Computed values

SrCaNI (R3m) / r2SCAN / lowest optical phonon at the zone centre (negative if imaginary) 71.45 cm⁻¹ / mean lattice thermal conductivity at 300 K 3.002 W/(m K) / lattice thermal conductivity across the c axis at 300 K 3.465 W/(m K) / lattice thermal conductivity along the c axis at 300 K 2.075 W/(m K) / mean lattice thermal conductivity at 300 K with a single isotope of each element 3.007 W/(m K)